First-principles data

1. Cu3Au-type HfIr3(100) grown on cubic Fe(100): r2SCAN+rVV10 work of separation (WoS) 6.60 J/m^2, minimum interfacial distance 2.55 Å, work function of the film minus that of the substrate 1.36 eV